{"formula": "W-Al compound WAl5", "sg": "P6322", "case": "arsenic-for-aluminum substitution (As_Al) (site 2 of 3), 1/40 substitution", "xc": "HSE06", "remark": "doubtful", "energy of substitution [eV]": 0.92}
{"formula": "delafossite AgInO2", "sg": "R-3m", "case": "Li substituting for In, 1 in 7", "xc": "PBEsol", "energy of substitution [eV]": 2.03}
{"formula": "Ta-Mn-Rh compound TaMn4Rh", "sg": "F-43m", "case": "titanium-for-manganese substitution (Ti_Mn), 1/16 substitution", "xc": "MS2", "remark": "doubtful: it includes the strain energy of another functional's geometry", "energy of substitution [eV]": -0.16}
{"formula": "Ti-Bi compound Ti2Bi", "sg": "I4/mmm", "case": "lead-for-bismuth substitution (Pb_Bi), 1/10 substitution", "xc": "MACE-MPA-0 (machine-learned potential)", "energy of substitution [eV]": 0.32}
{"formula": "Sc5Si2Sb", "sg": "Fmmm", "case": "lutetium-for-scandium substitution (Lu_Sc) (4-fold site), 1/20 substitution", "xc": "PBEsol", "energy of substitution [eV]": 0.30}
{"formula": "Ca2Rh4Sn3Sb (calcium rhodium tin antimonide)", "sg": "C222", "case": "gallium-for-tin substitution (Ga_Sn) (4-fold site), 1/9 substitution", "xc": "MACE-MPA-0 (machine-learned potential)", "energy of substitution [eV]": -0.38}
{"formula": "Ta-Mo compound TaMo3", "sg": "P4/nmm", "case": "tungsten-for-tantalum substitution (W_Ta), 1/8 substitution", "xc": "r2SCAN+SOC", "energy of substitution [eV]": 0.60}
{"formula": "Mg-Ti-Sn compound MgTi2Sn", "sg": "P4/mmm", "case": "lead-for-magnesium substitution (Pb_Mg), 1/8 substitution", "xc": "r2SCAN+rVV10", "energy of substitution [eV]": 0.25}
{"formula": "Sr2Cu3Ga4Ge (strontium copper gallium germanide)", "sg": "P-4m2", "case": "indium-for-germanium substitution (In_Ge), 1/4 substitution", "xc": "r2SCAN", "energy of substitution [eV]": -0.03}
{"formula": "Co2B (cobalt boride)", "sg": "I4/mcm", "case": "nickel-for-cobalt substitution (Ni_Co), 1/16 substitution", "xc": "r2SCAN", "remark": "doubtful", "energy of substitution [eV]": 0.05}
{"formula": "W3S4Te2", "sg": "Cm", "case": "Bi substituting for Te (site 1 of 2), 1 in 6", "xc": "r2SCAN+rVV10", "energy of substitution [eV]": 1.51}
{"formula": "ZrTiO4", "sg": "P2/c", "case": "Y substituting for Zr, 1 in 4", "xc": "PBEsol", "energy of substitution [eV]": 2.04}
{"formula": "PtPd3In4", "sg": "R3", "case": "Co substituting for Pd, 1 in 12", "xc": "HSE06", "energy of substitution [eV]": 1.19}
{"formula": "In6AlN7 (indium aluminum nitride)", "sg": "R3m", "case": "tin-for-aluminum substitution (Sn_Al), 1/4 substitution", "xc": "r2SCAN+D3(BJ)", "remark": "doubtful", "energy of substitution [eV]": 2.56}
{"formula": "AuTlSb (gold thallium antimonide)", "sg": "Pna21", "case": "indium-for-thallium substitution (In_Tl) (site 2 of 2), 1/8 substitution", "xc": "AM05", "remark": "doubtful: it includes the strain energy of another functional's geometry", "energy of substitution [eV]": -0.15}
{"formula": "tetragonal TiSrO3", "case": "platinum-for-titanium substitution (Pt_Ti), 1/8 substitution", "xc": "MS-B86bl", "remark": "doubtful: it includes the strain energy of another functional's geometry", "energy of substitution [eV]": 8.28}
{"formula": "Ca-Pt-Al compound CaPtAl", "sg": "P4/nmm", "case": "sodium-for-calcium substitution (Na_Ca), 1/8 substitution", "xc": "PET-OMat-S (machine-learned potential)", "energy of substitution [eV]": 1.00}
{"formula": "Y-Ni-Cu compound YNi3Cu2", "sg": "P6/mmm", "case": "manganese-for-nickel substitution (Mn_Ni), 1/18 substitution", "xc": "r2SCAN", "remark": "doubtful", "energy of substitution [eV]": 0.11}
{"formula": "ordered LaNiGe0.5Si0.5", "sg": "P4mm", "case": "gallium-for-silicon substitution (Ga_Si), 1/4 substitution", "xc": "vdW-DF-cx", "remark": "doubtful: it includes the strain energy of another functional's geometry", "energy of substitution [eV]": 0.47}
{"formula": "A15 AuV3", "sg": "Pm-3n", "case": "iron-for-gold substitution (Fe_Au), 1/8 substitution", "xc": "PET-OMat-S (machine-learned potential)", "energy of substitution [eV]": -0.56}
{"formula": "CdCu2SiS2Te2", "sg": "C2", "case": "bismuth-for-tellurium substitution (Bi_Te), 1/8 substitution", "xc": "PBEsol", "energy of substitution [eV]": 1.31}
{"formula": "BaPtGe3 (barium platinum germanide)", "sg": "I4mm", "case": "gallium-for-germanium substitution (Ga_Ge) (5-fold site), 1/15 substitution", "xc": "PBEsol", "energy of substitution [eV]": 0.04}
{"formula": "Ga6PAs4Sb", "sg": "Pmm2", "case": "silicon-for-arsenic substitution (Si_As) (site 3 of 4), 1/8 substitution", "xc": "MS0", "energy of substitution [eV]": 1.63}
{"formula": "TiMo3Te8 (titanium molybdenum telluride)", "sg": "Pmm2", "case": "antimony-for-tellurium substitution (Sb_Te) (site 3 of 4), 1/16 substitution", "xc": "LDA", "remark": "doubtful: it includes the strain energy of another functional's geometry", "energy of substitution [eV]": 1.08}